Computed values

1. La2Ge2Se (R-3m), on the lattice of La2Ge2Te: DFT (PBEsol) near-Fermi-level density of states (DOS, window half-width ≈ 0.2 eV) 0.401 states/eV per atom